Computed values

[HSE06] Ge7PoO16 in P2, monoclinic: heat of formation = -1.53 eV per atom
[r2SCAN+U] Y3W3Mo2O20 in C2/c, monoclinic (remark: the magnetic order is undecided): magnetic moment per atom = 0.04 μB per atom
[r2SCAN+rVV10] RaB2O4 in R-3, rhombohedral, (01-15) surface: valence band maximum below the vacuum level = 5.24 eV
[HSEsol] ZnAl2P4H4 in I-4, tetragonal: magnetic moment per atom = 0.00 μB per atom